Crystal, measured, Method, Remark, Result
P-3m1 Nd2O2Se(0001) on P-3m1 Hf2N2S(0001), -, r²SCAN+rVV10 with HSE06 band edges, 4f levels left out, valence-band offset (Nd2O2Se minus Hf2N2S) -0.47 eV; conduction-band offset (Nd2O2Se minus Hf2N2S) 0.77 eV
AgInS2 (110)/MgSiAs2 (110) interface, -, r²SCAN+rVV10, not checked against measurements, valence-band offset (AgInS2 minus MgSiAs2) -0.30 eV; conduction-band offset (AgInS2 minus MgSiAs2) -0.96 eV
BeTe (110)/AlInP2 (112) [zincblende (110)] interface, -, r²SCAN+rVV10 with dielectric-dependent hybrid r²SCAN band edges, not checked against measurements, valence-band offset (BeTe minus AlInP2) 0.36 eV; conduction-band offset (BeTe minus AlInP2) 0.71 eV
"F-43m GaAs(100) on F-43m ZnSe(100), fit 2", "the interface of GaAs with ZnSe: valence band offset = 1 eV (GaAs's edge is the higher, approximate value)", r²SCAN+rVV10 with dielectric-dependent hybrid r²SCAN band edges, -, valence-band offset (GaAs minus ZnSe) 0.76 eV
Pnma GeS(001) on Fd-3m Ca2Ta2O7(110), -, r²SCAN+rVV10 with HSE06 band edges, -, valence-band offset (GeS minus Ca2Ta2O7) 1.60 eV; conduction-band offset (GeS minus Ca2Ta2O7) -0.42 eV
"BeTe (110)/AlGaAs2 (100) [zincblende (110)] interface, coincidence cell 3", -, r²SCAN+rVV10 with HSE06 band edges, this method missed its lab check, valence-band offset (BeTe minus AlGaAs2) -0.13 eV; conduction-band offset (BeTe minus AlGaAs2) 0.50 eV
InGaZnO4 (11-20)/CsCl (110) interface, -, r²SCAN+rVV10 with HSE06 band edges, -, valence-band offset (InGaZnO4 minus CsCl) 0.74 eV; conduction-band offset (InGaZnO4 minus CsCl) -2.86 eV
CuGaS2 (110)/tetragonal HfO2 (100) interface, -, r²SCAN+rVV10 with HSE06 band edges, -, valence-band offset (CuGaS2 minus HfO2) 3.48 eV; conduction-band offset (CuGaS2 minus HfO2) -0.64 eV